Simulation summary

Within PET-OMAD-S (machine-learned potential), MgZnCd2S3Se (Cm) is found to have an average volume per atom of 23.5 Å³ per atom.
Within r2SCAN+rVV10, Pt2S3Se (Pm) is found to have a mass per unit volume of 8.083 g/cm³, a mean nearest-neighbour (NN) spacing of 2.406 angstrom, a lattice constant a of 5.194 angstrom, a cell length b of 3.592 angstrom, a c-axis lattice parameter of 6.224 angstrom and a lattice parameter β (conventional cell) of 90.10 deg.
In the lab, Al2Se3 (monoclinic, Cc) shows a formation enthalpy of -566.9 kJ/mol (298.15 K). Al2Se3 (I41md) was studied in DFT-LDA, where its E_form equals -0.83 eV atom⁻¹.
antiperovskite La₃InO (+0.75% axial strain in the [110] direction) was studied in SevenNet-l3i5 (machine-learned potential), where its elastic strain energy equals 0.219 meV per atom and its uniaxial tensile stress (negative in compression) equals 0.348 GPa.
tetragonal barium magnesium tin selenide (BaMgSnSe₄) (P4/nbm) was studied in HSE06 hybrid DFT, where its calculated energy gap equals 2.69 eV.
Within r2SCAN meta-GGA, HfZr2Ag (P4/mmm) is found to have a lattice constant a of 3.188 angstrom, a c-axis lattice parameter of 8.421 angstrom, a mass per unit volume of 9.094 g/cm³ and a mean nearest-neighbour (NN) spacing of 3.060 angstrom.
rhombohedral tantalum vanadium carbide (TaV₂C₂) (R3̄m) was studied in r2SCAN+SOC, where its average volume per atom equals 11.1 Å³ per atom.
Within PET-MAD-S 1.6 (machine-learned potential), hexagonal Mo₄SnGeC₂ (P6̄m2) (remark: without LO-TO splitting) is found to have a highest-frequency Γ mode without LO–TO splitting of 576 cm⁻¹.